Simulation summary

PET-OMat-S (machine-learned potential) run on orthorhombic NaK2I2Br in Immm, #71 (remark: doubtful: the cell and its end members may not have kept one structure) finished: mixing energy relative to K2NaI3 and K2NaBr3 in the Immm structure = 5.013 meV/atom